| compound | system | method | remark | result |
|---|---|---|---|---|
| HfO₂(1̄11) (monoclinic, fluorinated, F coverage 18.3 nm⁻²) | surface Hf atom (bonded to 5 F and 3 O; 1.8 Å below the surface's top heavy atom; one of 3 alike) | r²SCAN+rVV10 | the surface is metastable, as it has a lower form | shortest Hf–F bond length 1.89 Å; max. Hf-F bond distance 2.42 Å; shortest Hf–O bond length 2.01 Å; max. Hf-O bond distance 2.17 Å |
| trimethylsilylated α-cristobalite SiO₂(101) (2.4 OSiMe3/nm², 2.4 OH/nm²) | Hf atom (bonded to 4 F, and to O of the surface) of intact adsorbed HfF4, at a coverage of 0.61/nm² | r²SCAN+rVV10 | one of several forms of this termination | shortest Hf–F bond length 1.90 Å; max. Hf-F bond distance 1.93 Å; Hf–O bond length to the surface 2.31 Å; vertical position with respect to the top non-H surface atom prior to adsorption -1.5 Å |